Calculated properties

antiperovskite Rb3OBr
functional: PBEsol
lowest optical phonon at the zone centre (negative if imaginary): 21.08 cm⁻¹